Simulation summary

We ran r2SCAN+rVV10 on Li2Ce4N4Se3 [R3m] and found that its magnetic moment per atom is 0.00 μ_B/atom. When F16NiSb2Zn [P-1] is calculated with r2SCAN+rVV10, the mean atomic volume is 13.2 Å3/atom.